Simulation summary

1. CaIr4As12 [#204]: r2SCAN meta-GGA abs. cross section per particle volume (small sphere in water, 400–700 nm) 4.8 μm²/μm³, abs. cross section per particle volume (small sphere in water, 700–1350 nm) 2.7 μm²/μm³